First-principles data

Task: estimate the PBEsol+DMFT result for orthorhombic FeMn₃Nb₂Ta₂ (space group Pmm2) (superlattice, 2/2 stacking).
Answer: maximum long-time d-shell magnetic moment in the paramagnetic phase 0.762 μ_B, maximum short-time (τ = 0) d-shell moment 1.831 μ_B and quasiparticle mass renormalisation 1.614

Q: What does r2SCAN give for monoclinic SrBaC₄ (space group Cm) (superlattice, 1/1 stacking) (remark: doubtful)?
A: The hole effective mass (harmonic mean over directions) is 2.914 m_0.

Task: estimate the PBEsol result for orthorhombic GaAlAg₂Pd₄ (space group Pmmm) (superlattice, 2/2 stacking).
Answer: mean atomic volume 14.8 Å³ per atom

Q: What does LAK give for RaN2 (space group C2/c)?
A: The calculated energy gap is 0.00 eV.

Q: What does PET-OMat-S (machine-learned potential) give for tetragonal Sn₂Mg₂Sr (space group I4/mmm)?
A: The ΔEf is -0.43 eV per atom.

Q: What does r2SCAN+rVV10 give for monoclinic PbZrCaBaO₆ (space group Cm) (superlattice, 1/1 stacking) (remark: doubtful: it includes the strain energy of another functional's geometry)?
A: The ΔEf is -2.84 eV per atom.

Q: What does PET-OMat-S (machine-learned potential) give for orthorhombic Cu₂ScZrSi₂ (space group Pmn2₁) (superlattice, 2/2 stacking)?
A: The mean atomic volume is 15.6 Å³ per atom.

Task: estimate the r2SCAN result for Al2Ga2N2PAs (space group Amm2) (1 + 1 superlattice).
Answer: calculated energy gap 0.00 eV

Q: What does OFR2 give for TaSbRh6 (space group P4/mmm) (1 + 1 superlattice)?
A: The average DOS within approximately ±0.4 eV of the Fermi level is 0.666 states/eV per atom.

Task: estimate the BEEF-vdW result for orthorhombic Ir₅WTi₃Ta₃ (space group Cmm2) (superlattice, 1/1 stacking) (remark: doubtful: it includes the strain energy of another functional's geometry).
Answer: ΔEf -0.58 eV per atom

Task: estimate the PET-OMat-S (machine-learned potential) result for triclinic GaAlNi₄Si₂Ge₄ (space group P1) (superlattice, 2/2 stacking).
Answer: mean atomic volume 14.3 Å³ per atom

Task: estimate the HSE06 result for monoclinic Ba₂CPNIBr (space group Cm) (superlattice, 1/1 stacking).
Answer: strong-absorption onset (α = 10 μm⁻¹) 3.814 eV, reflectance (589 nm) 11.86 %, index of refraction n for 589 nm light 2.050, extinction coefficient at 589 nm 0.000, index of refraction n for 193 nm light 1.849 and extinction coefficient at 193 nm 0.860

Task: estimate the MACE-MPA-0 (machine-learned potential) result for CoAg2NiAl4 (space group Pmmm).
Answer: isotropic shear modulus μ (Hill approximation) 43.26 GPa, isotropic Young's modulus in the Voigt–Reuss–Hill (VRH) scheme 116.3 GPa, highest zone-center phonon frequency of the computed cell 327.0 1/cm, Poisson's ratio νH in the Hill approximation 0.344, longitudinal sound velocity vl (polycrystalline) 5.260 km/s and polycrystalline shear wave velocity 2.567 km/s

Task: estimate the GFN1-xTB (tight binding) result for wurtzite InAs (space group P63mc).
Answer: K0 53 GPa
As measured, InAs (zincblende, F-43m) has a bulk modulus of 57.9 GPa.

Q: What does r2SCAN give for hexagonal MoCrMg₂N₄ (space group P6̄m2) (superlattice, 1/1 stacking)?
A: The mean atomic volume is 9.1 Å³ per atom.

Task: estimate the MACE-MPA-0 (machine-learned potential) result for rhombohedral Li₂Ni₃Cu₃ (space group R3̄m) (superlattice, 2/2 stacking).
Answer: ΔEf 0.00 eV per atom

Task: estimate the PBEsol result for orthorhombic PtCo₂ (space group Pnma).
Answer: average DOS within approximately ±0.4 eV of the Fermi level 1.130 states/eV per atom, spin polarisation near the Fermi level -50.60 % and largest local magnetic moment (spin contribution) 1.742 μ_B

Task: estimate the MACE-MPA-0 (machine-learned potential) result for Er2Ir3Ga (space group R-3m).
Answer: ΔEf -0.87 eV per atom

Q: What does PET-OMat-S (machine-learned potential) give for Fe2CoGa4 (space group I4/mmm)?
A: The mean atomic volume is 13.4 Å³ per atom.

Task: estimate the HSE06 result for tetragonal Pt₃SrB (space group P4mm).
Answer: mean atomic volume 16.4 Å³ per atom

Task: estimate the vdW-DF3-opt2 result for rhombohedral Rh₃Co₃V₂ (space group R3̄m) (superlattice, 1/1 stacking).
Answer: mean atomic volume 12.2 Å³ per atom

Task: estimate the PBEsol+D3(BJ) result for CaAsH (space group R3m).
Answer: isotropic shear modulus μ (Hill approximation) 28.25 GPa, isotropic Young's modulus in the Voigt–Reuss–Hill (VRH) scheme 70.99 GPa, stiffness matrix element C11 84.36 GPa, stiffness matrix element C12 32.38 GPa, stiffness matrix element C13 30.26 GPa and stiffness matrix element C33 83.19 GPa

Task: estimate the r2SCAN result for cubic Al₂Ni (space group Fm3̄m).
Answer: ΔEf -0.46 eV per atom

Q: What does r2SCAN+D3(BJ) give for ZrPtSSe3 (space group Cm)?
A: The mean atomic volume is 22.6 Å³ per atom.